Compound, Space group, System, Theory, Remark, Result
B3N2P, I-4m2, at 10 GPa, PET-OMat-S (machine-learned potential), -, volume 7.4 Å³/atom
AgLiTeBr6, R3, -, r2SCAN+rVV10, doubtful, hole mass (harmonic mean over directions) 2.265 m_e